Simulation summary

With PBE, we obtain for a free-standing 2D crystal of ordered Si₀.₅Ge₀.₅C an average in-plane Young's modulus of the sheet of 150.7 N/m. With r²SCAN+rVV10, we obtain for a free-standing 2D crystal of VCrO₂Cl₂ an average in-plane Young's modulus of the sheet of 135.2 N/m and a largest single-site spin moment (m_max) of 2.441 μ_B. Calculations on a free-standing 2D crystal of hafnium diselenide (HfSe₂) with PET-MAD-S 1.6 (machine-learned potential) yield an average in-plane Young's modulus of the sheet of 62.33 N/m. With MACE-MPA-0 (machine-learned potential), we obtain for a free-standing 2D crystal of indium monoselenide (InSe) an average in-plane Young's modulus of the sheet of 47.34 N/m. With PBEsol, we obtain for a sheet of Pb2Sn2SeS3 an average in-plane Young's modulus of the sheet of 51.45 N/m. Calculations on a free-standing 2D crystal of ordered SnGePI₀.₅Br₀.₅ with LDA yield an average in-plane Young's modulus of the sheet of 67.79 N/m. With revPBE, we obtain for a free-standing 2D crystal of lead iodide (PbI₂) an average in-plane Young's modulus of the sheet of 12.74 N/m. Calculations on a free-standing 2D crystal of Al₆Te₃Se₂S with MACE-MPA-0 (machine-learned potential) yield an average in-plane Young's modulus of the sheet of 49.16 N/m.